According to PBE+D3, Li2InPb in Fm-3m has a lowest optical phonon at the zone centre (negative if imaginary) of 71.20 cm⁻¹. At the PBE+D3(BJ) level, Ga2TeSe in R3m shows a lowest optical phonon at the zone centre (negative if imaginary) of 49.34 cm⁻¹. According to PET-OMAD-S+D3(BJ) (machine-learned potential), LiScS2 in R-3m (-2% (0001) biaxial strain) has a lowest optical phonon at the zone centre (negative if imaginary) of 220.6 cm⁻¹. At the PET-OMAD-S (machine-learned potential) level, B3AlN2Sb2 in Pmm2 shows a lowest optical phonon at the zone centre (negative if imaginary) of 47.67 cm⁻¹. According to GGA-PBEsol, BaCaZr2O6 in Fm-3m has a lowest optical phonon at the zone centre (negative if imaginary) of -195.5 cm⁻¹. According to GGA-PBE, InAlAsSb in Pmm2 (+1.5% biaxial (100) strain at constant perpendicular cell length) has a lowest optical phonon at the zone centre (negative if imaginary) of 59.72 cm⁻¹. At the SevenNet-l3i5 (machine-learned potential) level, Cs2SnGeI6 in P4/m shows a lowest optical phonon at the zone centre (negative if imaginary) of -109.9 cm⁻¹. According to SevenNet-0 (machine-learned potential), SnGeSiS6 in P2 has a lowest optical phonon at the zone centre (negative if imaginary) of -68.65 cm⁻¹. According to SevenNet-l3i5 (machine-learned potential), AuCu2Sn in F-43m has a lowest optical phonon at the zone centre (negative if imaginary) of 65.13 cm⁻¹. At the GFN1-xTB (tight binding) level, Al5P4As in I-4m2 shows a lowest optical phonon at the zone centre (negative if imaginary) of 70.66 cm⁻¹. According to r²SCAN, rock-salt lead(II) telluride (-1.2% uniaxial deformation along [001]) has a lowest optical phonon at the zone centre (negative if imaginary) of 29.19 cm⁻¹. According to MACE-MPA-0 (machine-learned potential), HfTiSiGeO8 in I-4m2 has a lowest optical phonon at the zone centre (negative if imaginary) of 70.16 cm⁻¹.